{"formula": "TiIrGe", "sg": "P-6m2", "case": "(11-20) surface, 8.5 Å film", "xc": "HSEsol", "remark": "doubtful: it includes the strain energy of another functional's geometry", "surface energy per unit area [J m⁻²]": 2.45}
{"formula": "(110) MnFe3 surface", "sg": "P4/mmm", "case": "7.8 Å thin film", "xc": "MACE-MPA-0 (machine-learned potential)", "surface energy per unit area [J m⁻²]": 2.45}
{"formula": "Sc3Rh2", "sg": "P-3m1", "case": "(0001) surface, 11.0 Å film", "xc": "r2SCAN+rVV10", "remark": "doubtful: it includes the strain energy of another functional's geometry", "surface energy per unit area [J m⁻²]": 1.20}
{"formula": "(110) BaSr2In3 surface", "sg": "P4/mmm", "case": "8.6 Å thin film", "xc": "HSE06", "remark": "doubtful: it includes the strain energy of another functional's geometry", "surface energy per unit area [J m⁻²]": 0.53}
{"formula": "(010) Ti2TaRu3 surface", "sg": "Cmmm", "case": "19.5 Å thin film", "xc": "GAM", "remark": "doubtful: it includes the strain energy of another functional's geometry", "surface energy per unit area [J m⁻²]": 2.78}
{"formula": "(001) CaAg4P2 surface", "sg": "P4_2/mnm", "case": "4.1 Å thin film", "xc": "PBEsol", "surface energy per unit area [J m⁻²]": 0.85}
{"formula": "(110) SrMoF6 surface", "sg": "I4/m", "case": "8.7 Å thin film", "xc": "r2SCAN", "remark": "doubtful: it includes the strain energy of another functional's geometry", "surface energy per unit area [J m⁻²]": 0.18}
{"formula": "(010) Nb5Al surface", "sg": "Cmmm", "case": "6.8 Å thin film", "xc": "r2SCAN", "surface energy per unit area [J m⁻²]": 2.62}